Calculated properties

We ran PBEsol on TaNbWMo (P4mm) and found that its lowest optical phonon at the zone centre (negative if imaginary) is 124.8 cm⁻¹.

When Mg2PdSn2 (I41/amd) is calculated with PBEsol, the lowest optical phonon at the zone centre (negative if imaginary) is 49.39 cm⁻¹.